Computed values

crystal, symmetry, method, total DOS at the Fermi energy calculated with SOC [per eV per atom]
BaLa3Te4, #65, r²SCAN+rVV10, 0.58